Computed values

Formula, Space group, Case, Theory, Remark, Result
trigonal C2MoV (10-10) surface, P-3m1, t_film = 5.0 Å, DFT-LDA, -, theoretical band gap 0.00 eV
tetragonal Ag12InSn3, P4/mmm, "neutral Sn interstitial (Sn(i)), 32-atom host supercell", r2SCAN meta-GGA, -, density of states within about 0.4 eV of the Fermi level 0.306 states/eV per atom
omega-Ti, -, "As on a lattice site (AsTi) (11-fold site), on 1 of 36 sublattice sites", r2SCAN meta-GGA, -, substitution energy -1.52 eV
Ag4Al3GaSe8, P1, -, r2SCAN meta-GGA, -, mean electron effective mass 0.15 m_e
trigonal Cu2Mg3Rh, P-3m1, "neutral interstitial O (O(i)), pure-element reservoirs, 36-atom supercell", SevenNet-0 (machine-learned potential), -, formation energy -1.54 eV
orthorhombic GeRhY (110) surface, Pnma, t_film = 7.2 Å, r²SCAN+SOC, -, density of states within about 0.2 eV of the Fermi level 0.563 states/eV per atom
monoclinic ordered Zr0.5Ti0.5MoC2, C2/m, -, SevenNet-l3i5 (machine-learned potential), -, formation energy -0.45 eV/atom
tetragonal Bi2CuO4, P4/ncc, "Pt replacing Bi (PtBi), on 1 of 8 sublattice sites", HSE06 hybrid DFT, not the ground state, net spin moment of the cell 3 μB; largest spin moment on one atom 0.661 μB
monoclinic Ca3Ir2Si4, C2/m, "neutral Ir-on-Ca antisite (IrCa) (15-fold site), pure-element reservoirs, 27-atom supercell", DFT (PBEsol), -, formation energy 2.08 eV
rhombohedral AgGaTe2, R3m, "neutral Te vacancy (VTe) (next to 1 Ag and 3 Ga), 28-atom host supercell", r2SCAN meta-GGA, -, density of states within about 0.4 eV of the Fermi level 0.433 states/eV per atom
geikielite (MgO3Ti), R-3, "Au replacing Mg (AuMg), on 1 of 8 sublattice sites", r²SCAN+D3(BJ), -, substitution energy 8.09 eV
tetragonal Nb14SnZn, P4/mmm, "neutral Nb vacancy (VNb) (site 1 of 5), 32-atom host supercell", r2SCAN meta-GGA, -, mean outward shift of the defect site's first shell of neighbours -0.111 Å; largest shift of a host atom 0.157 Å
VP2O7, C2/c, "Nb substituting for V, 1 in 4", r²SCANh, -, theoretical gap between filled and empty levels 0.598 eV; net spin moment of the cell 4 μB; largest spin moment on one atom 0.838 μB
cubic AlMnPtTi (110) surface, F-43m, t_film = 4.2 Å, DFT-LDA, doubtful, work function 4.22 eV
tetragonal RuYZn2 (100) surface, I4/mmm, t_film = 8.0 Å, DFT (PBEsol), -, surface energy 1.47 J/m2
La2YScO6, P21/c, "(010) surface, 8.9 Å film", r2SCAN meta-GGA, -, ionization energy 5.60 eV
tetragonal Cu4Ni4Pd, I4/mmm, -, DFT (PBEsol), -, density of states within about 0.2 eV of the Fermi level 1.194 states/eV per atom; spin polarisation near the Fermi level -48.49 %; largest spin moment on one atom 0.310 μB
monoclinic ordered BeHg0.5Zn0.5Se2, Cm, -, r²SCAN+D3(BJ), -, theoretical band gap 1.59 eV
Cu2VS4, P-42m, "sheet, 2 layers", rVV10, -, density of states within about 0.2 eV of the Fermi level 0.846 states/eV per atom
triclinic CuNbO3 (010) surface, P-1, t_film = 4.5 Å, r2SCAN meta-GGA, -, surface energy 0.65 J/m2
Ti6CrGa5, Immm, -, r2SCAN meta-GGA, -, lattice constant a 3.979 Å; lattice constant b 7.572 Å; lattice constant c 12.11 Å; density 6.263 g/cm³; mean distance to the nearest neighbour 2.691 Å; shortest distance between two atoms 2.628 Å
tetragonal C3HfTaV, I4mm, -, HSE06 hybrid DFT, -, theoretical band gap 0.00 eV
tetragonal CoNi3Pt (110) surface, I4mm, t_film = 3.6 Å, r2SCAN meta-GGA, -, density of states within about 0.2 eV of the Fermi level 1.073 states/eV per atom; spin polarisation near the Fermi level -72.39 %; largest spin moment on one atom 2.086 μB
tetragonal ordered Hf0.5Zr0.5GeAs, P4mm, "neutral As vacancy (VAs) (5-fold site), pure-element reservoirs, 24-atom supercell", SevenNet-0 (machine-learned potential), -, formation energy 1.99 eV
tetragonal GaMg4Sn, P4/mmm, -, SevenNet-l3i5 (machine-learned potential), -, formation energy -0.15 eV/atom
Cu4Te2S, P21/m, "neutral N interstitial, 28-atom cell, from the pure elements", PET-OMat-S (machine-learned potential), -, formation energy 1.73 eV
Y2CoIn8, Cmmm, "Lu substituting for Y, 1 in 6", AM05, -, density of states within about 0.4 eV of the Fermi level 0.420 states/eV per atom
tetragonal Ag2Mg4Sr (001) surface, P42/mnm, t_film = 11.4 Å, SCAN+rVV10, -, work function 3.62 eV
Ca6As3O2, I4/mmm, "neutral As vacancy (8-fold site), 33-atom cell", DFT (PBEsol), -, density of states within about 0.4 eV of the Fermi level 0.147 states/eV per atom
monoclinic Br4MgPb, P2/m, "ultrathin sheet, number of layers: 1", r²SCAN+rVV10, -, formation energy -1.49 eV/atom
Sr3Au2Ga4, C2/m, "(010) surface, 6.7 Å film", HSEsol, -, theoretical band gap 0.00 eV
LaVN2, P3121, "(10-10) surface, 16.0 Å film", HSE12s, doubtful, work function 2.93 eV